DFT results

## hexagonal PbI2(0001) [4H polytype]/tetragonal MgF2(101) interface, coincidence cell 2
r2SCAN+rVV10 results
W_sep: 0.162 J/m²
shortest film–substrate distance: 3.30 Å
dipole potential step across the interface: -0.190 eV

## CrVO4-type InVO4(010)/tetragonal CuInSe2(101) heterojunction
r2SCAN+rVV10 with HSE06 band edges results
valence-band offset (InVO4 minus CuInSe2): -3.31 eV
conduction-band offset (InVO4 minus CuInSe2): 0.594 eV